DFT results

At the optB88-vdW//r²SCAN+rVV10 level, the reaction Hf(NMe2)4 → Hf(NMe2)3* + NMe2* (Hf(NMe2)4 = tetrakis(dimethylamido)hafnium) at a full inhibitor layer of butanethiol (bound by BuSH → C4H9S* + ½ H2; 5.7 per nm²) on clean Ru(0001) (supercell area of 1.57 nm²) (remark: not checked against measurements; a surface atom is drawn up, over an unknown barrier; from a constrained structure, not a true saddle) shows a transition-state level, with the zero of energy at the separated reactants of 6.30 eV, a transition-state energy relative to the adsorbed state of 7.06 eV and an inhibitor-induced shift in transition-state energy (inhibited minus uninhibited surface, each at its best site) of 8.86 eV.
According to HSE06 ΔSCF, an O atom (bonded to 1 Si at 1.61 Å and 1 Ti at 1.88 Å with an angle of 140°; bonded to the added Ti; 0.2 Å into the amorphous SiO2 from the interface) at Ti on Hf's site (charge -1; spin moment 1 μB; at the interface) in a stack of a-HfO2 on a-SiO2 (remark: atoms' shifts narrowly missed their lab check; one small model of the interface; the mean of any spin-split line; includes a wider rearrangement of the stack) has an O 1s BE shift vs. the same atom without the defect of -0.48 eV.
At the ωB97M-V//ωB97X-D3(BJ) level, gaseous AlMe(iPr) (name: isopropyl(methyl)aluminium) shows an Al 3p AO contribution to the excess-electron MO (optimized anion) of 40 %, an Al 3s AO contribution to the excess-electron MO (optimized anion) of 31 %, a C 2p AO contribution to the excess-electron MO (optimized anion) of 12 %, a H 1s AO contribution to the excess-electron MO (optimized anion) of 6 %, a fraction of the relaxed anion's excess-electron orbital outside the occupied free-atom shells of 8 % and a root-mean-square orbital radius r_rms of the excess electron (relaxed anion) of 2.2 angstrom.
According to ωB97M-V without VV10//ωB97X-D3(BJ), gaseous SiH(NMe2) (name: (dimethylamido)hydridosilicon) (remark: not checked against measurements) has a mean electronic polarisability at zero frequency of 10.3 Å^3.
According to r²SCAN + spin-orbit coupling, parkerite (Ni3Bi2S2) (r²SCAN geometry, cell setting with c < b < a) has a ⟨vF⟩ of 4.21 ×10⁵ m/s.
At the r2SCAN meta-GGA level, a Ga atom (bonded to 5 O; 3.63 Å from the defect) at interstitial H (charge -1; as H on metal; nearest metals Ga at 1.7 Å, Zn at 1.7 Å, In at 3.0 Å, Ga at 3.0 Å and In at 3.2 Å) in amorphous In-Ga-Zn oxide (In:Ga:Zn = 2:2:1) (remark: not checked against measurements; a learned potential made the glass; usually not the lowest form at this charge; includes a lasting rearrangement of the glass; without the cell's charged background, about 0.2 eV higher per unit of positive charge; with the core hole its sign may differ) shows a Ga 1s binding energy shift in the initial-state approximation, relative to the Ga mean in the pristine film of -0.15 eV and an initial-state chemical shift of the Ga 1s XPS binding energy from the same atom's defect-free value of 0.06 eV.
At the PBEsol on HSE06 geometries level, a pair made of fluorine replacing oxygen and magnesium replacing silicon (FO–MgSi) in α-quartz silicon(IV) oxide (space group P3221, no. 154) (charge 0, spin 1/2, about C1 symmetry, nucleus: Mg with 3 O at 1.82 to 1.99 Å and 1 F at 1.95 Å, part of the defect, 1.99 Å from the atom with the most spin) (remark: HSE06, which gave the structure, may spread the hole too far; the isotropic part lacks core polarization) shows an isotropic part of the ²⁵Mg hyperfine tensor of 3.57 MHz and an axial component b of the ²⁵Mg hyperfine tensor (A∥ = A_iso + 2b) of -0.15 MHz.
According to harmonic transition-state theory on RPBE//rev-vdW-DF2, SiCl3CH2CHCH2* dissociation to SiCl2CH2CHCH2* + Cl* on Si-terminated IrSi(011) (cell axes ordered b < a < c) has a base-10 logarithm of the forward reaction rate constant in s⁻¹ at 200 °C of -1.5, a base-10 logarithm of the forward reaction rate constant in s⁻¹ at 300 °C of 0.9, a base-10 logarithm of the forward reaction rate constant in s⁻¹ at 400 °C of 2.6, a common logarithm of the rate constant of the back reaction in s⁻¹ per site, at 300 °C and unit coverages of -9.9 and a log10 of the reactive uptake coefficient per gas-surface collision at T = 300 °C of -18.0.
According to r²SCAN (VASP), Ge_As at the (111) intrinsic stacking fault in InAs (indium monoarsenide) (space group F-43m, no. 216) (net charge -1, measured from its energy in the bulk on whichever side of the polar fault is lower in energy) (remark: not checked against measurements; uncertain by about 0.005 eV from the potential step across the fault) has a relative defect energy ΔE at a hexagonal (h) site 0.4 Å from the fault mid-plane towards the anion-polar face of 0.031 eV, a site energy ΔE in a hexagonal (h) stacking environment, 3.1 Å from the centre of the planar defect towards the cation-terminated face of 0.036 eV, a relative energy of the site in a cubic-stacked layer 4.0 Å from the fault centre towards the anion-terminated face of 0.009 eV and a relative energy of the site in a cubic-stacked layer 11.1 Å from the fault centre towards the anion-terminated face of 0.000 eV.
According to RPBE on rescaled r²SCAN geometries, a freestanding 3.1-nm-thick (111)-oriented thin film of Cu (copper) (space group Fm-3m, no. 225) (thickness: 15 atomic layers, adsorbate: H (ordered, top side only), coverage: 9 atoms/nm²) (remark: not checked against measurements) has a [E(slab + n H) − E(slab) − (n/2) E(H2)]/n without ZPE of -0.05 eV.
At the ωB97M-V//ωB97X-D3(BJ) level, the gas-phase dissociation TiMeCl2⁻ → TiMeCl + Cl⁻ (remark: not checked against measurements) shows a ΔE_diss(0 K) of 2.75 eV.
According to PBE0-D3(BJ)//ωB97X-D3(BJ), the product complex of the gas-phase protolysis Ir(EtCp)(cod) + N2H4 → Ir(NH2NH)(cod) + EtCpH (singlet; EtCpH: 1-ethylcyclopentadiene, cod: 1,5-cyclooctadiene) (remark: not checked against measurements) has a 298 K enthalpy referenced to the isolated reactants of 61.2 kJ/mol.
At the PBEsol + non-self-consistent spin-orbit coupling on rescaled r²SCAN geometries level, a free-standing 0.99 nm diameter [111] nanowire of Nb (space group Im-3m) (12 atoms per repeat) (remark: the relaxation wasn't fully converged; functionals differ widely on its moments) shows a density of states at the Fermi level of 1.56 states/(eV atom).
At the r2SCAN meta-GGA level, an O atom (bonded to 1 In, 1 Ga and 2 Zn; 3.16 Å from the defect) at interstitial H (charge +1; as a hydroxyl; nearest metals Ga at 2.4 Å, Ga at 2.5 Å, Zn at 2.7 Å, Ga at 3.0 Å and Ga at 3.1 Å) in amorphous InGaZnO4 (a-InGaZnO4) (remark: not checked against measurements; a learned potential made the glass; without the cell's charged background, about 0.2 eV higher per unit of positive charge; with the core hole its sign may differ) shows an O 1s binding energy shift in the initial-state approximation, relative to the O mean in the pristine film of 0.06 eV and an initial-state chemical shift of the O 1s XPS binding energy from the same atom's defect-free value of 0.10 eV.
At the RPBE//r²SCAN+rVV10 level, the reaction O(surface) + F2(g) → 2 F(surface) + 1/2 O2(g) on fluorinated (111) surface of MgO bearing 13.1 bridging F per nm², following replacement of 6.6 O per nm² by 2 F apiece (cell area 0.92 nm²) (remark: not checked against measurements; a rebuilt layer, which a real surface needn't reach) shows a mean reaction energy between zero coverage and this coverage of -4.81 eV.
At the DFT-LDA level, wz-Ga0.75Sc0.25N with a cation-site La concentration of 12.5% (stress-free, single Ga30Sc12La6N48 special quasirandom structure, lowest-barrier path found without constraints for polarization reversal in 48 formula units) (remark: not checked against measurements) shows a polarisation switching barrier of 53.9 meV per formula unit.
At the rev-vdW-DF2//r²SCAN+rVV10 level, bis(ethylcyclopentadienyl)ruthenium adsorbed on a full inhibitor layer of trimethoxy(phenyl)silane (bound by SiPh(OMe)3 → SiC8H11O2* + CH3O*; 1.1 per nm²), less one molecule per cell, on clean (100) surface of TiN (supercell area of 1.78 nm²) (remark: not checked against measurements) shows an energy change on adsorption of the intact molecule (negative if bound) of -1.08 eV.
At the transition-state theory on RPBE with r²SCAN+rVV10's prefactor level, a single Ru adatom on Ga-substituted Mo(110) (Ga in 1/4 of the top layer) (remark: not checked against measurements; the added element's arrangement is assumed) shows a jump rate per path along the easiest diffusion direction at 25 °C of 0.00020 s⁻¹, a jump rate per path along the easiest diffusion direction at 100 °C of 0.31 s⁻¹, a jump rate per path along the easiest diffusion direction at 250 °C of 1400 s⁻¹ and a jump rate per path along the easiest diffusion direction at 400 °C of 140000 s⁻¹.
At the r²SCAN+rVV10 on rev-vdW-DF2 geometries level, an ordered monolayer of the alcohol C4H10O (R-OH → RO* + H*, R = butyl, H* on a surface anion) on adsorbate-free monoclinic HfO2(-111) surface (2-molecule cell, 4.58 molecules/nm²) (remark: this kind of calculation missed its lab check; such changes were mostly too negative; protons moved, so the layer isn't quite the equation's product) shows a vacuum level shift ΔE_vac on coating, excluding band bending of -1.52 eV.
According to PBE0-D3(BJ)/SMD//B3LYP-D4, the H2PO4⁻-assisted Si–O hydrolysis step in the aqueous etching of SiO2 (modeled by the Si(OH)3-OSiH3 cluster) (3 additional explicit water molecules, 1 M etchant, associative mechanism) (remark: this method missed its lab check) has a Gibbs energy ΔG of the post-reactive complex relative to the reactants at infinite separation (25 °C) of 17.3 kJ/mol.
According to LAK on r²SCAN geometries, 3C-SiC (F-43m) at a substitutional Bi doping level of 4.5×10²⁰/cm³ (0.926% of C sites) (periodic dopants in the neutral charge state, lattice vectors of the r2SCAN-relaxed undoped host, spin-orbit effects omitted) (remark: not checked against measurements; the valence band edge is ill-defined) has a theoretical mean energy of the Bi p level in the gap (above the valence band edge) of 0.22 eV, a theoretical bottom of the Bi p level in the gap (above the valence band edge) of 0.18 eV, a theoretical top of the Bi p level in the gap (above the valence band edge) of 0.29 eV, an occupation of the Bi p level between the VBM and CBM of 100 % and a share on Bi of the Bi p level in the gap of 27 %.
According to RPBE, SiH2 on O-precovered Ir(111) (quarter monolayer, fcc hollows, 2×2 periodicity) (molecular adsorption, coverage 0.98 nm⁻²) (remark: not checked against measurements; at best metastable, as a reacted form is lower in r2SCAN+rVV10; a bond of the surface opens) has an adsorbate binding energy Eb (more negative = stronger binding) of -3.72 eV.
At the CCSD(T)//PBE0-D3(BJ) level, the gas-phase reaction InH2(NiPr2) → InH2(NHiPr) + propene (remark: not checked against measurements) shows an enthalpy of activation, ΔH‡, at T = 298 K for one step of 264.8 kJ/mol.
According to HSE06 hybrid DFT, V_O + 2 N (replacing 2 O beside the vacancy) near the a-InGaZnO4/a-SiO2 interface (model no. 2) (in the amorphous InGaZnO4, 6.6 Å away from interface 1) (remark: one site in one model; the defect moves or rebonds away from this site) has a net spin magnetic moment in charge state +3 of 1 Bohr magnetons and a highest Hirshfeld atomic spin density, on N, q = +3 of 0.52 Bohr magnetons.